DFT results

* cleavage of the RhH2–H bond in gas-phase RhH3: CCSD(T)//ωB97X-D3(BJ) (remark: not checked against measurements) bond dissociation energy at 0 K 2.95 eV
* bare TiN(100) surface versus an amorphous SiO2 surface with 4.1 OH per nm², initial uptake of TiCl4 after the inhibitor acetic acid (100 Pa; a layer with a one-molecule gap in each cell wherever it stays), precursor at 10 Pa: transition-state theory on r²SCAN+rVV10 (no better than guessing on published processes) (remark: this method missed its lab check on sticking probabilities; first steps on ideal surfaces, not a film's selectivity; one patch of a glass that a learned potential made; the limits are for a further step that takes 1 s or no time; the slab has a lower form; this approach missed its lab check on selectivity; uptake on TiN(100) is rough) lower-bound log₁₀ uptake-rate ratio, TiN(100)/SiO2, at 250 °C 1.6, upper limit of the common logarithm of the ratio of the uptake rate on the (100) surface of TiN to that on SiO2 at 250 °C 4.5